{"compound": "C6H4ClNO", "space_group": "P21", "method": "r²SCAN+D3(BJ)", "shortest N–neighbor distance in the first coordination shell [Å]": 1.220, "longest N–neighbour distance in the first coordination sphere [Å]": 1.220}
{"compound": "SbNSe", "space_group": "P2₁/c, #14", "method": "rev-vdW-DF2", "shortest N–neighbor distance in the first coordination shell [Å]": 1.112, "longest N–neighbour distance in the first coordination sphere [Å]": 1.112}
{"compound": "C10H8N2", "space_group": "P21/c", "method": "HSE06+D3", "shortest N–neighbor distance in the first coordination shell [Å]": 1.169, "longest N–neighbour distance in the first coordination sphere [Å]": 1.169}
{"compound": "Sc8C2N2Se3S", "space_group": "C2/m", "method": "r2SCAN meta-GGA", "shortest N–neighbor distance in the first coordination shell [Å]": 2.326, "longest N–neighbour distance in the first coordination sphere [Å]": 2.358}
{"compound": "Mg2TaN3", "space_group": "C2/c", "method": "HSE06 hybrid DFT", "shortest N–neighbor distance in the first coordination shell [Å]": 1.914, "longest N–neighbour distance in the first coordination sphere [Å]": 2.229}
{"compound": "C₃H₈ClNO₄", "space_group": "P2₁/c, #14", "method": "HSE06+D3", "shortest N–neighbor distance in the first coordination shell [Å]": 1.024, "longest N–neighbour distance in the first coordination sphere [Å]": 1.030}
{"compound": "C4H12Br4CuN2", "space_group": "C2/c", "method": "HSE06+D3", "shortest N–neighbor distance in the first coordination shell [Å]": 1.031, "longest N–neighbour distance in the first coordination sphere [Å]": 1.031}
{"compound": "SrMg₃PbN₄", "space_group": "Cm, #8", "method": "r2SCAN meta-GGA", "shortest N–neighbor distance in the first coordination shell [Å]": 2.039, "longest N–neighbour distance in the first coordination sphere [Å]": 2.336}
{"compound": "Ga5NPAs3", "space_group": "Cm", "method": "HSE06 hybrid DFT", "shortest N–neighbor distance in the first coordination shell [Å]": 1.972, "longest N–neighbour distance in the first coordination sphere [Å]": 2.162}
{"compound": "KCN", "space_group": "Cc, #9", "method": "DFT (PBEsol)", "shortest N–neighbor distance in the first coordination shell [Å]": 1.177, "longest N–neighbour distance in the first coordination sphere [Å]": 1.177}
{"compound": "C₈H₆BrN₃O₂", "space_group": "P1̄, #2", "method": "r²SCAN+D3(BJ)", "remark": "doubtful: two programs disagree under rVV10", "shortest N–neighbor distance in the first coordination shell [Å]": 1.042}
{"compound": "Ga2B3N5", "space_group": "Cm", "method": "HSE06 hybrid DFT", "shortest N–neighbor distance in the first coordination shell [Å]": 1.539, "longest N–neighbour distance in the first coordination sphere [Å]": 1.673}